La on Pb's site in galena (PbS) (space group Fm-3m) was studied in r2SCAN+rVV10, where its QTAIM charge of the La atom with the defect in the +1 charge state equals 1.90 e.